Simulation summary

Calculations on an R-type GaS bilayer shifted halfway from AbbA BccB to AbbA CaaC stacking (sites lettered from the bottom, anions in capitals) with r²SCAN+rVV10 (remark: not checked against measurements) yield a sliding energy measured from the AbbA BccB registry of 13.23 meV per unit cell and a vdW gap d_vdW (atomic plane to atomic plane) of 3.310 Å.
With HSE06-D3(BJ) on r²SCAN+rVV10 geometries, we obtain for a parallel bilayer of InSe in AbbA AbbA stacking (at +2% biaxial strain, sites lettered from the bottom, anions in capitals) (remark: not checked against measurements; sensitive to the layer spacing, which this method didn't relax) a sliding energy measured from the AbbA BccB registry of 150.88 meV per unit cell.
With optB86b-vdW, we obtain for a parallel bilayer of GaSe-type AlTe on InSe midway between AbbA BccB and AbbA CaaC stacking (sites lettered from the bottom, anions in capitals, strained to a common lattice) (remark: not checked against measurements; sensitive to the choice of valence shells) a sliding energy measured from the AbbA BccB registry of 19.83 meV per unit cell and a vdW gap d_vdW (atomic plane to atomic plane) of 3.364 Å.
With HSE06-D3(BJ) on r²SCAN+rVV10 geometries, we obtain for a bilayer of GaSe-type In2SSe (Se-In-In-S from the bottom) on InSe midway between AbbA BccB and AbbA CaaC stacking (sites lettered from the bottom, anions in capitals, strained to a common lattice) (remark: not checked against measurements; sensitive to the layer spacing, which this method didn't relax) a sliding energy measured from the AbbA BccB registry of 27.10 meV per unit cell.